Crystal & Symmetry & Functional & Result & experiment \\
\hline
WZ AlAs & - & PET-OMAD-S (machine-learned potential) & shear modulus (Hill average) 35.32 GPa; Young's modulus (Hill average) 90.76 GPa; elastic constant C11 121.9 GPa; elastic constant C12 52.91 GPa; elastic constant C13 35.56 GPa; elastic constant C33 141.3 GPa & AlAs (F-43m): shear modulus = 44 GPa, Young's modulus = 116 GPa \\
tetragonal Ca$_{2}$H$_{2}$ClBr & P4mm & PBE+D3(BJ) & shear modulus (Hill average) 24.51 GPa; Young's modulus (Hill average) 60.26 GPa; elastic constant C11 94.90 GPa; elastic constant C12 21.75 GPa; elastic constant C13 28.66 GPa & - \\
trigonal ordered HgSe$_{0.5}$Te$_{0.5}$ & P3m1 & SevenNet-l3i5 (machine-learned potential) & shear modulus (Hill average) 10.20 GPa; Young's modulus (Hill average) 28.02 GPa; elastic constant C11 51.48 GPa; elastic constant C12 33.50 GPa; elastic constant C13 25.37 GPa; elastic constant C33 59.43 GPa & - \\
zinc-blende Si$_{0.5}$Ge$_{0.5}$ & - & GFN1-xTB (tight binding) & shear modulus (Hill average) 39.20 GPa; Young's modulus (Hill average) 100.4 GPa; energy relative to the P3m1 structure 0.81 meV/atom & - \\